compound & symmetry & theory & total magnetic moment per atom [Bohr magnetons per atom] \\
\hline
rocksalt neptunium monotelluride & - & LDA+SOC & 1.8 \\
Ni2PtRuGe2 & P4mm & vdW-DF2 & 0.0 \\